DFT results

Q: What does WC give for Y2ScPt6Pd3 in C2/m (remark: doubtful: it includes the strain energy of another functional's geometry)?
A: The energy of mixing from YPt2Pd and ScPt2Pd in the P4/mmm structure is 9.262 meV/atom.